When Zr₃TiSb₂As₂ (P3m1) is calculated with optB88-vdW, the density of states within about 0.4 eV of the Fermi level is 0.405 states/eV per atom.

When neutral V_Pu in cubic Laves phase PuPt₂ (calculated in a cell of 24 atoms) is calculated with HISS, the density of states within about 0.4 eV of the Fermi level is 0.779 states/eV per atom, the spin polarisation near the Fermi level is 37.55 %, the net spin moment of the cell is 38.73 μB and the largest spin moment on one atom is 5.256 μB.

When Mn₅B₃ (Fmmm) is calculated with optPBE-vdW, the density of states within about 0.4 eV of the Fermi level is 0.857 states/eV per atom, the spin polarisation near the Fermi level is 30.18 % and the largest spin moment on one atom is 1.377 μB.

We ran r2SCAN on a neutral In vacancy in U2Rh2In (P4/mbm) (30-atom cell) and found that its density of states within about 0.4 eV of the Fermi level is 1.276 states/eV per atom, its spin polarisation near the Fermi level is 49.04 %, its net spin moment of the cell is 24.89 μB and its largest spin moment on one atom is 2.090 μB.